Calculated properties

diamond cubic Si (space group Fd-3m), Pt on Si's site next to interstitial Na, charge 0, spin 1/2, about C1 symmetry, nucleus: Si with 1 Pt at 2.33 Å and 3 Si at 2.33 to 2.38 Å, 2.33 Å from the atom with the most spin by DD-PBE0 on HSE06 geometries (remark: the ground state is unsure) → net spin on the atom (in its Voronoi cell) 0.134 electrons